Calculated properties

Task: estimate the r2SCAN+rVV10 result for atomic F adsorbed on α-cristobalite SiO2(101) with 4.9 F per nm² (coverage 0.61 per nm²) (remark: not checked against measurements; a bond of the surface opens).
Answer: adsorption energy (negative if bound) -1.02 eV and adsorption energy (against half a free F2 molecule) -0.16 eV

Task: estimate the ωB97M-V//r2SCAN+rVV10 result for OH adsorbed on amorphous Al<sub>2</sub>O<sub>3</sub> (F: 7.2 nm⁻²) (coverage 0.90 per nm², intact) (remark: not checked against measurements; one small patch, and a learned potential made the glass; the surface is metastable, as it has a lower form).
Answer: adsorption energy (negative if bound) -1.63 eV

Q: What does rev-vdW-DF2//r2SCAN+rVV10 give for AlMe2(OiPr) adsorbed on amorphous HfO2 with 6.7 OH per nm² (coverage 0.84 per nm², intact) (remark: not checked against measurements; one small patch, and a learned potential made the glass; counts from the monomer, though the vapour can be largely dimers)?
A: The adsorption energy (negative if bound) is -2.25 eV.

Q: What does optB88-vdW//rev-vdW-DF2 give for MoO<sub>3</sub> adsorbed on the Mo (321) facet (remark: the same calculation in rev-vdW-DF2 missed its lab check)?
A: The adsorption energy (negative if bound) is -7.35 eV and the formation energy (against Mo(s), H2O(g) and H2(g)) is -4.62 eV.

Task: estimate the HSE06-D3//r2SCAN+rVV10 result for NF<sub>3</sub> on the 2×1 Si(100) surface, each dimer half OH- and half H-terminated, with the OH ends all on one side of the row (coverage 0.85 per nm², intact) (remark: not checked against measurements; at best metastable, as a reacted form is lower in r2SCAN+rVV10).
Answer: adsorption energy (negative if bound) -0.11 eV

Task: estimate the vdW-DF2 result for SiMe3(OH) adsorbed on Ru(0001), with a quarter layer of O in hcp hollows (2×2) (coverage 0.99 per nm², intact) (remark: not checked against measurements).
Answer: adsorption energy (negative if bound) -0.95 eV

Q: What does r2SCAN+rVV10 give for H<sub>2</sub>S adsorbed on TiN(111) with F occupying all sites of the next N layer (coverage 1.08 per nm², intact) (remark: not checked against measurements; an idealized termination)?
A: The adsorption energy (negative if bound) is -0.16 eV.

Q: What does rev-vdW-DF2//r2SCAN+rVV10 give for tBuCOOH adsorbed on β-Si3N4(0001) with 6.0 NH2 and 6.0 NH per nm² (coverage 0.67 per nm², intact) (remark: not checked against measurements)?
A: The adsorption energy (negative if bound) is -0.79 eV.